## trivalent germanium center back-bonded to three silicon atoms near the SiO2/Si0.75Ge0.25(001) interface (relaxed Si0.75Ge0.25), 0.5 Å into the Si0.75Ge0.25 from interface 2, total charge 0, reaction: Ge• + HF → Ge-F + H
r²SCAN+rVV10 + transition-state theory with a kT/h prefactor results
remark: one path at one site in one model; not checked against measurements
log10 of the zero-point-energy-corrected forward reaction frequency in Hz (s⁻¹) at 125 °C: -7.8
log10 of the zero-point-energy-corrected forward reaction frequency in Hz (s⁻¹) at 400 °C: 0.9
log10 k_−1 (k_−1 in s⁻¹, reverse step, ZPE-corrected) at 125 °C: 8.5
log10 k_−1 (k_−1 in s⁻¹, reverse step, ZPE-corrected) at 400 °C: 10.5